First-principles data

| formula | symmetry | system | functional | remark | result |
|---|---|---|---|---|---|
| dissociation step *Ir(CH2CCH2)(CO)3 → *Ir(CO)3 + *CH2CCH2 on the (111) facet of Ir | - | - | optB88-vdW//rev-vdW-DF2 | this method puts whole depositions too far uphill | ΔE_r (each adsorbed species calculated separately) -0.24 eV |
| amorphous SiO2 with 4.1 OH/nm² | - | reaction O-H* + AlMe2(OiPr) → O-AlMe(OiPr)* + CH4 (first ligand exchange), periodic surface cell, 1.45 nm² | r²SCAN+rVV10 | one patch of a glass that a learned potential made; the reference surface relaxed to a lower form | zero-point correction to E_a from the adsorbed state -0.05 eV; zero-point correction to E_TS, with the separated reactants as the zero of energy -0.06 eV; ΔZPE_ads before reaction -0.01 eV; zero-point energy correction to the reaction energy from the separated reactants to the separated products 0.03 eV |
| SiCl4 over fluorinated rutile TiO2(110) bearing F at 5.2 nm⁻² in terminal and 5.2 nm⁻² in bridging sites | - | associative (non-dissociative) adsorption at 0.87 nm⁻² | RPA@PBEsol//r²SCAN+rVV10 | not checked against measurements; depends on the slab's thickness; the surface is metastable, as it has a lower form | ΔE_ads (negative means binding) -0.30 eV |
| gaseous Ru(Me-amd) | - | name: (N,N'-dimethylacetamidinato)ruthenium | B2GP-PLYP-D3(BJ)//ωB97X-D3(BJ) | not checked against measurements; a ground state's spin is unsure; not a one-electron transition, so may not be a spectrum's first strong band | vertical ionisation energy (VIE) 6.34 eV |
| dissociation of an isolated SnCl3(NiPr2) molecule into SnCl2(NiPr2) and Cl⁻ upon capture of a free electron | - | - | r²SCAN-D4//ωB97X-D3(BJ) | not checked against measurements | thermochemical threshold at 0 K -0.44 eV |
| AlMe2Cl adsorbed on fluorinated wurtzite ZnO(10-10), with 11.9 F per nm² | - | associative (non-dissociative) adsorption at 0.75 nm⁻² | r²SCAN+rVV10 | not checked against measurements; the surface is metastable, as it has a lower form; at best metastable, as a reacted form is lower in r2SCAN+rVV10; a bond of the surface opens | adsorption energy relative to ½ [AlMe2Cl]2 -1.33 eV |
| single layer of NbOI2-type NbOI2 | - | -4% in-plane biaxial strain, relaxed starting from a polar phase | DFT-r2SCAN | the same calculation in r2SCAN+rVV10 missed its lab check; it has no polar well | polar displacement of the metals along the metal-oxygen chain axis 0.000 Å |
| hydrolytic cleavage of the silicon–oxygen bond of the SiO2 model compound Si(OSiH3)(OH)F-OSiH3 by H2O in an aqueous medium | - | associative mechanism in pure water, 3 extra explicit H2O, alternative to the lowest-energy path found | ωB97M-V/SMD//B3LYP-D4 | this method missed its lab check | overall free-energy barrier ΔG‡ (25 °C, largest climb from the reactants or any earlier minimum) 64.5 kJ/mol |
| zinc-blende InP | F-43m | substitutional boron on the phosphorus site, best-case growth conditions for incorporation, μ_B = -0.28 eV and μ_P = -0.71 eV with the elemental standard states as zero | r²SCAN+rVV10 with HSE06 band edges | not checked against measurements | energy of formation for net charge 0 with the electron chemical potential at the VBM 3.59 eV; energy of formation for net charge -1 with the electron chemical potential at the VBM 3.70 eV; energy of formation for net charge -2 with the electron chemical potential at the VBM 4.37 eV; defect formation energy E^f for a mid-gap Fermi level 2.95 eV |
| surface reaction RuCl2_ads → RuCl_ads + Cl_ads on single-crystal Ru(0001) | - | - | rev-vdW-DF2 | this method missed its lab check | E_a from the adsorbed reactant 0.30 eV |
| the gas-phase dissociative electron attachment e⁻ + SiMe(OMe) → Si(OMe)⁻ + CH3 | - | - | ωB97M-V//ωB97X-D3(BJ) | not checked against measurements | thermochemical threshold at 0 K 2.87 eV |
| bare beta-Ga2O3(010) | - | top Ga atom (originally bonded to 3 O) carrying 2 CH3COO (the surface has 2 H on its O atoms), 1.37 nm^2 surface supercell | r²SCAN+rVV10 | a state may be metastable; the surface is metastable, as it has a lower form | Ga Bader charge 1.97 e; total Bader charge on the ligands -1.33 e; Ga atom outward displacement 0.32 angstrom; shortest surface bond of the Ga atom 1.80 angstrom; number of remaining Ga–surface bonds 2 |
| single Pd adatom on a MoS2 monolayer | - | - | DFT-PBEsol | the same calculation in r2SCAN+rVV10 missed its lab check on barriers | adatom migration barrier for hopping in the most favorable direction 0.502 eV |
| N-for-O substitution in amorphous Ga-Zn oxide with 1 Ga to every 2 Zn | - | on O site, pre-defect bond distances to Ga/Zn/Zn = 1.82/1.92/1.99 Å | DFT-HSE06 | a learned potential made the glass; not checked against measurements, and a related check on crystals missed; a single hole may be bound too weakly; one site in one model | E_c − ε(+1/0) 1.88 eV; E_c − ε(0/-1) 0.83 eV; ε(+1/0) − E_v 0.89 eV; ε(0/-1) − E_v 1.94 eV |
| an isolated pair of neutral He and Rb atoms | - | lowest electronic state found, head-on collision, by centre-of-mass energy | scalar-relativistic r²SCAN | not checked against measurements | internuclear separation at closest approach for E = 1000 eV 0.2453 angstrom; internuclear separation at closest approach for E = 3000 eV 0.1396 angstrom |
| low-density amorphous InGaZnO4 (5.24 g/cm³) | - | O atom (neighbours Zn at 1.85 Å (which has 3 O), Ga at 1.90 Å (5 O), Ga at 1.95 Å (4 O); 3.53 Å from the defect) at an O vacancy (charge 0; the missing O was bonded to 1 In, 1 Ga and 1 Zn; nearest metals Ga at 1.5 Å, In at 1.9 Å, Zn at 3.0 Å, Zn at 3.4 Å and Zn at 3.7 Å), broadening = 1 eV, energy calibrated to expt. ZnO peak | r²SCAN with half a core hole | such values missed their lab check; a learned potential made the glass | O K-edge absorption onset at a cross section of 0.25 Mb 532.08 eV; centre of gravity of the oxygen K-edge X-ray absorption spectrum over 528–548 eV 539.08 eV; photon energy of the 1st of 4 absorption maxima at the oxygen K edge 535.5 eV; E_peak (O K-edge XAS, 2nd of 4 peaks) 539.1 eV; position of the 3rd of 4 oxygen K-edge X-ray absorption peaks 544.0 eV; energy position of peak 4 of 4 in the O K-edge X-ray absorption near-edge structure 546.4 eV |